Simulation summary

1. the aqueous cleavage of the Ga-N bond of GaF2(H2O)-NHGa(OH)2(H2O) (a cluster model of GaN) by OH⁻, 3 further explicit waters, etchant at 1 mol/L, hydrolysis: ωB97M-V/SMD//B3LYP-D4 (remark: this method missed its lab check; the metal has fewer neighbors than in many solids, so may react far more easily than its film; the metal may hold too few waters; ωB97M-V's barriers on metals are below measured ones; forms with a further bridge, which can be much lower, were left out) free energy of activation ΔG_act (25 °C, max. rise from reactants or any prior minimum) 52.6 kJ/mol, log10 of the per-bond transition state theory rate in s⁻¹ at 25 °C in 1 M etchant 3.6
2. Si–C bond-breaking reaction of Si(OH)₃-CH₂Si(OH)₃ (a cluster modeling SiC or SiCO) with F⁻ in water, 3 additional explicit water molecules, 1 M etchant, associative mechanism: r2SCAN-D4/SMD//B3LYP-D4 (remark: this method missed its lab check) free energy of activation ΔG_act (25 °C, max. rise from reactants or any prior minimum) 117.1 kJ/mol, log10 of the per-bond transition state theory rate in s⁻¹ at 25 °C in 1 M etchant -7.7
3. cleavage of the SiF₂-Si back bond (the Si-Si bond) by water with H₃PO₄ as helper on an edge of a ten-atom Si cluster capped with H, representing a Si(100) face, in aqueous solution, 3 additional explicit water molecules, 1 M etchant, associative mechanism: r2SCAN-D4/SMD//B3LYP-D4 (remark: this method missed its lab check) free energy of activation ΔG_act (25 °C, max. rise from reactants or any prior minimum) 78.8 kJ/mol, log10 of the per-bond transition state theory rate in s⁻¹ at 25 °C in 1 M etchant -1.0
4. aqueous-phase oxidation of the silicon–germanium bond in SiH₂(OH)-GeH₃ (a model cluster for SiGe) using H₂O₂ as the oxidant along with NH₃, microsolvated by 3 additional waters, 1 M etchant with its components preassociated, oxidation via a stepwise route: ωB97M-V/C-PCM//B3LYP-D4 (remark: this method missed its lab check; ωB97M-V's barriers for Ge and SiGe are far above those from measured etch rates) free energy of activation ΔG_act (25 °C, max. rise from reactants or any prior minimum) 45.0 kJ/mol, log10 of the pseudo-first-order Eyring rate constant per bond in s⁻¹ at 25 °C and 1 mol/L preassociated etchant 4.9
5. the aqueous cleavage of the Si-O bond of Si(OSiH3)2(CH3)-OSiH3 (a cluster model of a low-k organosilicate) by HF with H3O⁺, 3 further explicit waters, etchant at 1 mol/L, its parts already together, associative path: PBE0-D3(BJ)/SMD//B3LYP-D4 (remark: this method missed its lab check) free energy of activation ΔG_act (25 °C, max. rise from reactants or any prior minimum) 90.3 kJ/mol, log10 of the pseudo-first-order Eyring rate constant per bond in s⁻¹ at 25 °C and 1 mol/L preassociated etchant -3.0
6. the aqueous cleavage of the Ge-Si bond of GeH2F-SiH3 (a cluster model of SiGe) by HF2⁻, 3 further explicit waters, etchant at 1 mol/L, a second alternative to the lowest path found, associative path: ωB97M-V/SMD//B3LYP-D4 (remark: this method missed its lab check; rough, as a constrained structure stands in for a saddle; ωB97M-V's barriers for Ge and SiGe are far above those from measured etch rates) free energy of activation ΔG_act (25 °C, max. rise from reactants or any prior minimum) 152.4 kJ/mol
7. Si–Ge bond cleavage in SiH₂(GeH₃)-GeH₃ (a cluster model of SiGe) by HF in aqueous solution, no added explicit water, 1 mol L⁻¹ etchant, direct reaction path bypassing any adduct: ωB97M-V/C-PCM//B3LYP-D4 (remark: this method missed its lab check; ωB97M-V's barriers for Ge and SiGe are far above those from measured etch rates) free energy of activation ΔG_act (25 °C, max. rise from reactants or any prior minimum) 199.8 kJ/mol, log10 of the per-bond transition state theory rate in s⁻¹ at 25 °C in 1 M etchant -22.2
8. attack of OH⁻, accompanied by N(CH₃)₄⁺, that cleaves the Si–O bond of Si(OSiH₃)₃-OSiH₃ (a molecular model of SiO₂) in water, 1 M pre-complexed etchant, +3 explicit H2O, associative route: PBE0-D3(BJ)/SMD//B3LYP-D4 (remark: this method missed its lab check) free energy of activation ΔG_act (25 °C, max. rise from reactants or any prior minimum) 56.1 kJ/mol, log10 of the pseudo-first-order Eyring rate constant per bond in s⁻¹ at 25 °C and 1 mol/L preassociated etchant 3.0
9. aqueous cleavage of the Ti-N bond of Ti(OOH)(OH)2-NHTi(OH)3 (a cluster model of titanium nitride in peroxide) by F⁻, explicit solvation by 3 further H2O, 1 mol dm⁻³ etchant, mechanism in which the metal first coordinates the new ligand: PBE0-D3(BJ)/SMD//B3LYP-D4 (remark: this method missed its lab check; the metal has fewer neighbors than in many solids, so may react far more easily than its film; the metal may hold too few waters; ωB97M-V's barriers on metals are below measured ones; forms with a further bridge, which can be much lower, were left out) free energy of activation ΔG_act (25 °C, max. rise from reactants or any prior minimum) 41.1 kJ/mol, log10 of the per-bond transition state theory rate in s⁻¹ at 25 °C in 1 M etchant 5.6
10. cleavage of the Si–N bond by aqueous F⁻ in the SiF₃-NHCH₃ cluster model of SiCN, 3 additional explicit water molecules, 1 M etchant, associative mechanism: r2SCAN-D4/SMD//B3LYP-D4 (remark: this method missed its lab check; ωB97M-V's Si-N barriers are far below those from measured etch rates) free energy of activation ΔG_act (25 °C, max. rise from reactants or any prior minimum) 44.6 kJ/mol, log10 of the per-bond transition state theory rate in s⁻¹ at 25 °C in 1 M etchant 5.0
11. the aqueous cleavage of the Si-H bond of SiH(NH2)2-H (a cluster model of hydrogen-rich nitride or polysilazane) by water, 3 further explicit waters, in pure water, associative path: r2SCAN-D4/SMD//B3LYP-D4 (remark: this method missed its lab check; another path, with a much lower barrier, may be taken instead) free energy of activation ΔG_act (25 °C, max. rise from reactants or any prior minimum) 66.6 kJ/mol, decadic logarithm of the Eyring–Polanyi rate per bond in s⁻¹ at 25 °C in neat water 1.1
12. the aqueous cleavage of the V-O bond of VO(OH)2-OVO(OH)2 (a cluster model of V2O5) by F⁻, 3 further explicit waters, etchant at 1 mol/L, an alternative to the lowest path found, a path on which the metal first binds the new group: ωB97M-V/C-PCM//B3LYP-D4 (remark: this method missed its lab check; a structure keeps a stray imaginary mode; the metal has fewer neighbors than in many solids, so may react far more easily than its film; the metal may hold too few waters; ωB97M-V's barriers on metals are below measured ones; forms with a further bridge, which can be much lower, were left out) free energy of activation ΔG_act (25 °C, max. rise from reactants or any prior minimum) 46.4 kJ/mol